Calculations on CH$_{2}$CCH(a) → CH$_{2}$C(a) + CH(a) on the (110) face of CsCl-prototype RuSi terminated by both Ru and Si with rev-vdW-DF2 yield a C-C distance in the transition state (breaking bond) of 1.91 Å, a magnitude of the transition state's imaginary frequency (rigid slab) of 494 cm-1, a net Bader charge on the adsorbate in the transition state of -1.83 e and a zero-point correction to the forward barrier of -0.06 eV.
Calculations on Mo(CH$_{3}$NCH$_{2}$)(ads) on Mo$_{3}$Si(110) with Si termination with rev-vdW-DF2 (remark: this method missed its lab check) yield a formation energy (against Mo(s), CH4(g), NH3(g) and H2(g)) of 2.17 eV.
With rev-vdW-DF2, we obtain for Ni(CO)$_{3}$* → Ni(CO)$_{2}$* + CO* on Ni/Si-terminated NiSi(111) (remark: this method missed its lab check) an activation barrier from the adsorbed reactant of 0.00 eV.
Calculations on CC(O)O adsorbed on Rh(211) with rev-vdW-DF2 (remark: this method missed its lab check) yield a formation energy (against CH4(g), H2O(g) and H2(g)) of 2.60 eV.
With r²SCAN, we obtain for an In atom (bonded to 7 O; to 6 O without the defect; 2.66 Å from the defect) at interstitial H (charge +1; as a hydroxyl; nearest metals In at 2.6 Å, In at 2.7 Å, In at 2.8 Å, Ga at 2.9 Å and In at 3.5 Å) in amorphous In-Ga oxide (In:Ga = 3:1) (remark: not checked against measurements; a learned potential made the glass; without the cell's charged background, about 0.2 eV higher per unit of positive charge; with the core hole its sign may differ) an initial-state In 1s binding-energy shift (relative to its element's mean in the defect-free film) of 0.54 eV and an initial-state In 1s binding-energy shift (relative to the same atom without the defect) of 0.20 eV.
Calculations on an isolated system of one neutral silicon atom and one neutral silver atom (lowest electronic state found, relative to the separated-atom limit) with scalar-relativistic LDA (remark: not checked against measurements) yield an interaction energy (1.1 Å apart) of 60.87 eV, an interaction energy (1.2 Å apart) of 37.59 eV, an interaction energy (1.3 Å apart) of 23.18 eV, an interaction energy (1.4 Å apart) of 13.88 eV, an interaction energy (1.5 Å apart) of 7.846 eV and an interaction energy (1.6 Å apart) of 3.884 eV.
Calculations on the cleavage of the Si–N bond of the silicon nitride cluster model Si(NHSiH$_{3}$)$_{2}$F-NHSiH$_{3}$ by HF in aqueous solution (microsolvated by 3 extra waters, 1 mol/L etchant, associative route) with PBE0-D3(BJ)/SMD//B3LYP-D4 (remark: this method missed its lab check) yield a Gibbs energy of the reactant complex relative to the separated reactants (25 °C) of 26.9 kJ/mol, a Gibbs energy of the first transition state relative to the separated reactants (Si-F forms and 2 H transfers, 25 °C) of 51.3 kJ/mol, a Gibbs energy of the first intermediate relative to the separated reactants (adduct, 25 °C) of 32.3 kJ/mol, a Gibbs energy of the second intermediate relative to the separated reactants (adduct, 25 °C) of -1.3 kJ/mol, a Gibbs energy of the third transition state relative to the separated reactants (Si-N breaks, 25 °C) of 10.7 kJ/mol and a Gibbs energy of the product complex relative to the separated reactants (25 °C) of -16.2 kJ/mol.
With r²SCAN, we obtain for Al on Ga's site next to interstitial O in InGaZnO4 (P2/m) (Ga and Zn ordered in rows, charge +2, C1 symmetry, local vibrational mode: the 3rd highest of 5, an asymmetric O-O-O stretch) a share of the mode's kinetic energy (on the defect's O) of 0.51, a share of the mode's kinetic energy (on an O 1.48 Å from the defect's O) of 0.21 and a share of the mode's kinetic energy (on an O 1.44 Å from the defect's O) of 0.20.
With PBEsol, we obtain for the band of the bend of OH bonded to Si (mixed with the Si-O stretch of OH bonded to Si; motion of the slab's own bonds; 4 modes per cell) at the reacting site before the step O-H* + SiMe2(NMe2)2 → O-SiMe2(NMe2)* + HNMe2 on α-cristobalite SiO$_{2}$(101) with a single-silanol density of 4.9 nm⁻² (cell area 1.6 nm²) (remark: such values missed their lab check in r2SCAN+rVV10) a harmonic wavenumber (intensity-weighted mean) of 969 cm-1.
With ωB97M-V//ωB97X-D3(BJ), we obtain for the gas-phase reaction Hf(CH3)2Cp2 + cyclo[OSiH2OSiH2OSiH2] → Hf(OSiH2OSiH2OSiH2CH3)(CH3)Cp2 (second reactant: a molecular model of a siloxane ring of three Si; surface modeled: silica) a Eckart tunneling factor at the highest transition state (100 °C) of 1, a Eckart tunneling factor at the highest transition state (200 °C) of 1, a Eckart tunneling factor at the highest transition state (300 °C) of 1 and a Eckart tunneling factor at the highest transition state (400 °C) of 1.
Calculations on a single Ir adatom at a B-type step on Ir(111) with 50% Mn in the edge row, at every other site with transition-state theory on PBEsol (remark: the same calculation in r2SCAN+rVV10 missed its lab check on barriers; the adatom is metastable, as it's lower once it enters or rearranges the surface; the added element's arrangement is assumed) yield a rate per path of hopping on the terrace (25 °C) of 530000 s⁻¹, a rate per path of hopping on the terrace (100 °C) of 1.2e+07 s⁻¹, a rate per path of hopping on the terrace (250 °C) of 3.9e+08 s⁻¹ and a rate per path of hopping on the terrace (400 °C) of 2.8e+09 s⁻¹.
Calculations on C$_{2}$H$_{4}$(ads) → 2 CH$_{2}$(ads) on NiAl(110) with Al/Ni termination with harmonic transition-state theory on r2SCAN+rVV10//rev-vdW-DF2 (remark: the same calculation in rev-vdW-DF2 missed its lab check on barriers) yield a log10 of the forward rate constant in s⁻¹ (200 °C) of -0.1, a log10 of the forward rate constant in s⁻¹ (300 °C) of 2.1, a log10 of the forward rate constant in s⁻¹ (400 °C) of 3.7, a log10 of the backward rate constant in s⁻¹ (300 °C, per site at unit coverages) of 9.2 and a log10 of the reaction probability per collision from the gas (300 °C) of -8.6.
With transition-state theory on r2SCAN+rVV10, we obtain for the etch step (*Si)SiCl3 + HCl(g) → *SiH + SiCl4(g) (HCl breaking the last Si-Si back bond) on mono-H-terminated Si(111), one H per top-layer Si (1.15 nm² surface cell) (remark: this method missed its lab check on barriers) a log10 of the rate of crossing the barrier in s⁻¹ (from the gas at 1 Torr, per free site, 25 °C) of -29.3, a log10 of the rate of crossing the barrier in s⁻¹ (from the gas at 1 Torr, per free site, 250 °C) of -15.6, a log10 of the rate of crossing the barrier in s⁻¹ (from the gas at 1 Torr, per free site, 600 °C) of -8.2, a log10 of the rate constant of crossing the barrier in s⁻¹ (from the adsorbed state, 25 °C) of -23.2 and a log10 of the rate constant of crossing the barrier in s⁻¹ (from the adsorbed state, 250 °C) of -8.4.
Calculations on sphalerite-type GaN with Y occupying 25% of the cation sublattice (zero stress, one Ga$_{36}$Y$_{12}$N$_{48}$ special quasirandom structure (SQS)) with r2SCAN+rVV10 yield an effective coordination number of Ga of 4.0, a mean bond length of Ga of 1.968 Å, an effective coordination number of Y of 4.0, a mean bond length of Y of 2.215 Å, an effective coordination number of N of 3.7 and a mean bond length of N of 2.000 Å.
With HSE06 on r2SCAN geometries, we obtain for an H atom (neighbours Zn at 1.68 Å (which has 3 O), Zn at 1.85 Å (4 O); nearest O at 2.51 and 2.54 Å) with the most spin in its sphere at interstitial H (charge 0; as H on metal; nearest metals Zn at 1.7 Å, Zn at 1.9 Å, Ga at 2.9 Å, Zn at 3.6 Å and Ga at 3.7 Å) in amorphous Ga-Zn-O with Ga:Zn = 1:2 (remark: a learned potential made the glass; the structure isn't a minimum in HSE06; this form is never the stable one in HSE06) a net s spin on the atom (in its PAW sphere) of 0.210 electrons.
With ωB97X-D3(BJ), we obtain for the reactant complex of the gas-phase reaction Hf(CH3O)(MeCp)2(CH3) + C6H5OH → Hf(OC6H5)(MeCp)2(CH3) + CH3OH (singlet; second reactant: a molecular model of a phenolic hydroxyl; surface modeled: an oxidised carbon mask, or a resist) a H-O distance (bond that the reaction forms) of 1.78 Å and a H-O Mayer bond order (bond that the reaction forms) of 0.08.
Calculations on AlBrCl$_{3}$(ads) on Al$_{3}$Ta(110) with Al termination with RPBE//rev-vdW-DF2 (remark: the same calculation in rev-vdW-DF2 missed its lab check) yield a formation energy (against Al(s), HBr(g), HCl(g) and H2(g)) of -5.36 eV.
With HSE06 ΔSCF on r2SCAN geometries, we obtain for a Ga atom (neighbours O at 1.93, 1.97, 1.98, 2.02 and 2.34 Å; H at 1.62 Å; nearest metal Ga at 2.83 Å; 1.62 Å from the defect) at interstitial H (charge -1; as H on metal; nearest metals Ga at 1.6 Å, Ga at 2.2 Å, Ga at 3.2 Å, Ga at 3.3 Å and In at 3.4 Å) in non-crystalline In–Ga–Zn oxide with [In]:[Ga]:[Zn] = 1:4:1 (remark: not checked against measurements; a learned potential made the glass; usually not the lowest form at this charge; includes a lasting rearrangement of the glass; without the cell's charged background, about 0.2 eV higher per unit of positive charge) a core-level Ga 2p binding-energy shift (relative to its element's mean in the defect-free film) of -0.73 eV.
Calculations on the etch step (*Ge)3GeF + HF(g) + HF(g) → (*Ge)2GeF2 + *GeH + HF(g) (HF breaking the Ge-Ge back bond, with a second HF as the proton's relay) on Ge(111), with one H on each top Ge atom (1.25 nm² cell) with transition-state theory on rev-vdW-DF2//r2SCAN+rVV10 (remark: r2SCAN+rVV10 missed its lab check on barriers) yield a log10 of the rate constant of crossing the barrier in s⁻¹ (from the adsorbed state, 25 °C) of -20.1, a log10 of the rate constant of crossing the barrier in s⁻¹ (from the adsorbed state, 250 °C) of -6.2 and a log10 of the rate constant of crossing the barrier in s⁻¹ (from the adsorbed state, 600 °C) of 1.1.
With transition-state theory on HSE06-D3(BJ)//r2SCAN+rVV10, we obtain for the reaction [CH3O3S]* + Hf(NMe2)4 → NMe2* + [CH3O3S]Hf(NMe2)3 (Hf(NMe2)4 = tetrakis(dimethylamido)hafnium) at a full inhibitor layer of methanesulfonic acid (bound by MeSO3H + NH2* → CH3SO3* + NH3; 3.4 per nm²) on amorphous Si$_{3}$N$_{4}$ with 4.3 NH$_{2}$ and 4.3 NH per 100 Å² of surface (1.16 nm² supercell, gas pressure 10 Pa) (remark: not checked against measurements; a higher saddle may lie on the way; an unconfirmed saddle; its edge-sharing tetrahedra may be unusually reactive; one patch of a glass that a learned potential made; the slab has a lower form; with estimated vibrations) a log10 of the rate constant of the reaction from the adsorbed state in s⁻¹ (250 °C) of -24.1.
Calculations on the gas-phase reaction cyclo[C(CH2CH3)(SiH3)CHCHCHCH] → EtCp + SiH3 with r2SCAN-D4//PBE0-D3(BJ) (remark: not checked against measurements) yield a reaction enthalpy at 298 K of 249.7 kJ/mol.
Calculations on free-standing 2H-WS$_{2}$ monolayer with an adsorbed Mo atom with HSE06 (remark: the same atoms are lower as another defect; such values missed their lab check) yield a transition level above valence band (+1/0) of 1.44 eV, a transition level below conduction band (+1/0) of 0.92 eV and a transition level relative to the vacuum level (+1/0) of -4.67 eV.
Calculations on electron ionization of gaseous ZrBr with loss of a neutral bromine atom to leave Zr⁺ + 2e⁻ with ωB97M-V//ωB97X-D3(BJ) (remark: not checked against measurements; includes a large, rough spin-orbit shift; a ground state's spin is unsure; an atom's spin-orbit lowering may be too small) yield a thermochemical threshold energy at 0 K of 10.46 eV.
Calculations on a wurtzite Al$_{0.67}$Sc$_{0.33}$N(0001) capacitor with N-terminated WN(0001) electrodes under short-circuit boundary conditions (8 cation layers, cation-ordered alloy with the minority species in zigzag chains, NiAs-structured WN strained into lattice match with the film, sharp-interface monodomain model) with PBEsol on r2SCAN+rVV10 geometries (remark: not checked against measurements; an electrode reconstructed; a band edge is near the Fermi level in r2SCAN+rVV10, so carriers may spill into the film) yield an out-of-plane electric field in the film (negative if it opposes the polarization) of 2.1 MV/cm.
With rev-vdW-DF2, we obtain for atomic Cl adsorbed on Mo/Si-terminated tetragonal MoSi2(110) a shortest bond from adsorbate Cl to surface Mo of 2.38 Å.
With LC-ωPBE-D3(BJ)/SMD//B3LYP-D4, we obtain for H$_{3}$O⁺-assisted cleavage of the Ge–O bond by HF in water for the Ge(OH)F$_{2}$-OGe(OH)$_{3}$ cluster model of GeO$_{2}$ (extra explicit H2O: 3, etchant: 1 mol/L, preassociated, mechanism: associative) (remark: this method missed its lab check) a Gibbs energy of the product complex relative to the separated reactants (25 °C) of 8.4 kJ/mol.
Calculations on cubic rocksalt (B1) AlN with magnesium and titanium substituting 4.17% and 4.17% of the cations, respectively (zero stress, one Al$_{44}$Mg$_{2}$Ti$_{2}$N$_{48}$ special quasirandom structure (SQS)) with HSE06 on r2SCAN+rVV10 geometries (remark: the same calculation in r2SCAN+rVV10 missed its lab check) yield an energy relative to the wurtzite phase of 249.1 meV per formula unit.
Calculations on an O atom (bonded to 1 In, 1 Ga and 1 Zn; 1.72 Å from the defect) at interstitial H (charge -1; as a hydroxyl; nearest metals Zn at 2.4 Å, Zn at 2.6 Å, Zn at 2.6 Å, Ga at 2.7 Å and In at 2.7 Å) in non-crystalline In–Ga–Zn oxide with [In]:[Ga]:[Zn] = 1:1:4 with HSE06 on r2SCAN geometries (remark: such values missed their lab check; a learned potential made the glass; the structure isn't a minimum in HSE06; it may ionize in a larger cell; metals trap two of the electrons, and in HSE06 such forms are almost never as stable as charge +1) yield a quadrupole coupling C_Q of ¹⁷O of 4.67 MHz.
Calculations on a potassium substitutional in diamond (C) (Δμ$_{i}$ = 0 for all elements, relative to the elemental phases) with HSE06 (remark: not checked against measurements) yield a formation energy with Fermi level in mid gap of 20.05 eV, a most stable charge with Fermi level in mid gap of 0.00 e, a formation energy with Fermi level at valence band top (charge +1) of 17.95 eV, a formation energy with Fermi level at valence band top (charge 0) of 20.05 eV, a formation energy with Fermi level at valence band top (charge -1) of 23.16 eV and a formation energy with Fermi level at valence band top (charge -2) of 27.57 eV.
Calculations on wurtzite GaN doped with 8.33% Gd on the cation sites ((0001) film, in-plane biaxial strain -1%, a single quasi-random Ga$_{44}$Gd$_{4}$N$_{48}$ configuration, best (lowest) unconstrained path found for reversing P in 48 f.u.) with r2SCAN+rVV10 (remark: 4f levels left out) yield a volume per cation site (at the transition state) of 23.83 Å³, a c/a ratio (at the transition state) of 1.675 and a calculated band gap (at the transition state) of 2.2 eV.
Calculations on silicon at the titanium position in Al$_{3}$Ti (I4/mmm, no. 139) with PBEsol on r2SCAN geometries (remark: not checked against measurements) yield a solution energy (against bulk Si and bulk Ti) of 2.70 eV.
Calculations on the Langmuir–Hinshelwood step cyclo[C(CHCH$_{2}$)CHCHCHCH](a) + O(a) → cyclo[C(CHCH)CHCHCHCH](a) + OH(a) over Ru(10$\bar{1}$1) with harmonic transition-state theory on rev-vdW-DF2 (remark: this method missed its lab check on barriers) yield a log10 of the forward rate constant in s⁻¹ (200 °C, per site at unit coverages) of 0.3, a log10 of the forward rate constant in s⁻¹ (300 °C, per site at unit coverages) of 2.5, a log10 of the forward rate constant in s⁻¹ (400 °C, per site at unit coverages) of 4.1 and a log10 of the backward rate constant in s⁻¹ (300 °C, per site at unit coverages) of 4.9.